Task: estimate the SG4 result for orthorhombic AlAu₂GaO₄ in Pmma (remark: doubtful: the gap is so narrow that the bands may be inverted).
Answer: hole eff. mass (directional harmonic avg.) 0.707 m0

Task: estimate the r2SCAN result for cubic AuBrRb₂ in Fm3̄m.
Answer: hole eff. mass (directional harmonic avg.) 1.030 m0, arithmetic mean of the Voigt and Reuss shear moduli 9.73 GPa, Young's modulus (Voigt–Reuss–Hill average) 24.30 GPa, elastic tensor component C11 32.46 GPa and elastic tensor component C12 7.92 GPa